Calculations on the reaction Ru(cyclo[CH2CHCHCHCHCH])(cymene)* → Ru(cymene)* + cyclo[CH2CHCHCHCHCH]* on Ru(10-15) (cymene: p-cymene) with harmonic transition-state theory on rev-vdW-DF2 (remark: this method missed its lab check on barriers) yield a base-10 logarithm of the forward reaction rate constant in s⁻¹ at 200 °C of 8.8, a base-10 logarithm of the forward reaction rate constant in s⁻¹ at 300 °C of 9.5, a base-10 logarithm of the forward reaction rate constant in s⁻¹ at 400 °C of 10.1 and a log10(k_rev/s⁻¹) at 300 °C, per site at unit coverages of 4.1. Calculations on an In atom (bonded to 6 O; 2.70 Å from the defect) at an O vacancy holding two H (charge +2; as one H on metal and a hydroxyl; the missing O was bonded to 1 In, 1 Ga and 2 Zn; nearest metals Ga at 1.8 Å, Zn at 2.1 Å, In at 2.3 Å, Zn at 2.5 Å and Zn at 3.3 Å) in InGaZnO₄ (amorphous, quench rate = 270 K/ps) with r²SCAN (remark: such values missed their lab check, which had only other elements; a learned potential made the glass) yield a C_Q(¹¹⁵In) of 248 MHz and an asymmetry ηQ of the quadrupole coupling tensor of 0.35. Calculations on one impact of a neutral 50 eV Ar atom on rearranged form of amorphous SiO2 with F (incident along the normal, aimed at a point 0.1 Å from the middle of the widest gap between the top atoms, on a line that passes 1.84 Å from F 0.5 Å below the top and 1.56 Å from O 1.2 Å below the top, slab at 0 K, depths below the host's highest atom, negative above it) with r²SCAN molecular dynamics (remark: one trajectory, not a mean; a learned potential made the glass) yield an instantaneous projectile kinetic energy (t = 0.8 fs) of 50.02 eV, an instantaneous projectile kinetic energy (t = 5 fs) of 49.92 eV, an instantaneous projectile kinetic energy (t = 9.2 fs) of 49.15 eV, an instantaneous projectile kinetic energy (t = 13.5 fs) of 46.30 eV, an instantaneous projectile kinetic energy (t = 17.9 fs) of 41.73 eV and an instantaneous projectile kinetic energy (t = 22.5 fs) of 40.25 eV. Calculations on H2S adsorbed on hydroxylated monoclinic HfO2(-111), with 2.3 terminal OH, 2.3 bridging OH and 2.3 H2O per nm² (coverage 0.76 per nm², intact) with RPA+rSE@PBEsol//r²SCAN+rVV10 (remark: not checked against measurements; at best metastable, as a reacted form is lower in r2SCAN+rVV10) yield an energy of adsorption, negative when adsorption is favorable of -0.67 eV. Calculations on NO adsorbed on Cl-terminated Si(100)-(2×1) with one Cl per dimer atom (coverage 0.85 per nm², reacted: its N on 2 Si, its O on 1 Si, inserted into a surface bond, and in the surface 2 Si-Si bonds opened) with RPBE-D3//r²SCAN+rVV10 (remark: not checked against measurements; other products may be lower) yield a reactive chemisorption energy, gas-phase reference (negative = exothermic) of -0.72 eV. With RPBE//rev-vdW-DF2, we obtain for cyclo[C(CH2CH3)CH2CH2CHCHCH] adsorbed on Mo(111) (remark: the same calculation in rev-vdW-DF2 missed its lab check) an Ead (negative = bound) of -0.74 eV and a ΔEf [CH₄(g)/H₂(g) reference] of 7.95 eV. Calculations on the gas-phase reaction WF5(NEt2) → WF5 + NEt2 with PBE0-D3(BJ) yield a W-N bond length to the leaving ligand in the reactant of 1.915 angstrom, a total WMBO to the leaving ligand of 1.13, a k_rel (relaxed force constant) of the bond undergoing dissociation of 441 N/m, a Bader charge of the leaving ligand in the reactant of -0.21 e and a vertical electronic dissociation energy (unrelaxed fragments) of 428 kJ mol⁻¹. With rev-vdW-DF2//r²SCAN+rVV10, we obtain for an inhibitor layer of imidazole (bound by imidazole → C3H3N2* + ½ H2) on bare Cu(111) surface (surface cell area 1.48 nm²) (remark: r2SCAN+rVV10 missed its lab check on layers' densities and losses) an areal density at saturation (limit: no sites left, or further molecules bound more than 0.5 eV less strongly than the first) of 6.1 molecules per nm². With ωB97M-V//ωB97X-D3(BJ), we obtain for the gas-phase reaction e + Rh(CO)(N₂) → N₂⁺ + Rh(CO) + 2e (remark: not checked against measurements) a thermochemical reaction threshold ΔE(0 K) of 16.67 eV. Calculations on the aqueous oxidation of the Si-Si bond of Si(OH)F2-SiH3 (a cluster model of silicon) by HO2⁻ (3 further explicit waters, etchant at 1 mol/L, multistep oxidation) with PBE0-D3(BJ)/SMD//B3LYP-D4 (remark: this method missed its lab check) yield a Gibbs energy of activation at 25 °C taken as the largest increase from the reactants or any preceding minimum of 33.9 kJ mol⁻¹ and a log10 of the Eyring rate constant per bond (s⁻¹) at 25 °C and 1 M etchant of 6.9. With transition-state theory on rev-vdW-DF2//r²SCAN+rVV10, we obtain for the reaction SiPh(OMe)3 → C9H13O3Si* + H* (by C-H scission; SiPh(OMe)3 = trimethoxy(phenyl)silane) on bare W(110) (1.13 nm² cell, gas at 10 Pa) (remark: this method missed its lab check on sticking probabilities; assumes that the H is carried off; crowded by its periodic images; with estimated vibrations) a log10 of the site-normalized net reaction rate in s⁻¹ at 150 °C, with competing channels neglected of 3.9, a log10 of the site-normalized net reaction rate in s⁻¹ at 250 °C, with competing channels neglected of 4.2, a log10 of the site-normalized net reaction rate in s⁻¹ at 350 °C, with competing channels neglected of 4.2 and a log10 of the site-normalized net reaction rate in s⁻¹ at 450 °C, with competing channels neglected of 4.1. With LAK on r²SCAN geometries, we obtain for a Ga atom (bonded to 4 O at 1.83 to 1.91 Å) in non-crystalline In–Ga–Zn oxide with [In]:[Ga]:[Zn] = 2:2:1 (non-defective cell, melt-quench realization 3) (remark: such values missed their lab check; a learned potential made the glass) a ⁷¹Ga QCC (C_Q) of -14.7 MHz.